Simulation summary

With PBEsol+DMFT, we obtain for PdCo2Sn2 (Pmma) a largest paramagnetic-state d-shell local moment at long times of 0.353 μ_B, a largest equal-time local magnetic moment of any d shell of 1.432 μ_B and a quasiparticle mass enhancement factor m*/m<sub>b</sub> of 1.547.
Calculations on CoNi<sub>3</sub>Ti<sub>4</sub> (Fmm2, #42) (on the lattice of Mn4CoNi3) with PBEsol+DMFT yield a largest paramagnetic-state d-shell local moment at long times of 0.128 μ_B, a largest equal-time local magnetic moment of any d shell of 1.648 μ_B and a quasiparticle mass enhancement factor m*/m<sub>b</sub> of 1.196.
Calculations on Ba₂HfNbO₆ (Fm-3m) with PBEsol+DMFT yield a largest paramagnetic-state d-shell local moment at long times of 0.392 μ_B, a largest equal-time local magnetic moment of any d shell of 1.479 μ_B and a quasiparticle mass enhancement factor m*/m<sub>b</sub> of 1.430.
Calculations on CaNi<sub>2</sub>O<sub>4</sub>Sb<sub>2</sub>Se<sub>2</sub> (I4/mmm, #139) with PBEsol+DMFT yield a largest paramagnetic-state d-shell local moment at long times of 0.129 μ_B, a largest equal-time local magnetic moment of any d shell of 1.023 μ_B and a quasiparticle mass enhancement factor m*/m<sub>b</sub> of 1.369.